the reaction CH3C(CH2)CHC(CH2)CH2* → CH3C(CH)CHC(CH2)CH2* + H* on Ru(10-15) by harmonic transition-state theory on r2SCAN+rVV10//rev-vdW-DF2 (remark: the same calculation in rev-vdW-DF2 missed its lab check on barriers) -> log10 of the forward rate coefficient in s⁻¹ at 200 °C 6.1, log10 of the forward rate coefficient in s⁻¹ at 300 °C 7.4, log10 of the forward rate coefficient in s⁻¹ at 400 °C 8.3, log10 of the reverse rate constant in s⁻¹ at 300 °C, per site at unit coverages 8.3
reaction Mo((CH3)3CN)2(N(CH3)2)2* → Mo((CH3)3CN)2(CH3NCH2)(N(CH3)2)* + H* on Mo(110) precovered with 2.3 (CH3)3CN per nm², cell cross-section 1.75 nm^2 by harmonic transition-state theory on rev-vdW-DF2 (remark: this method missed its lab check on clean surfaces' barriers; may be too fast, as any rise to the separated fragments isn't counted) -> log10 of the forward rate coefficient in s⁻¹ at 200 °C 9.2, log10 of the forward rate coefficient in s⁻¹ at 300 °C 9.8, log10 of the forward rate coefficient in s⁻¹ at 400 °C 10.2, log₁₀ of the reaction probability per gas-surface collision at 300 °C, without blocking by the layer -0.5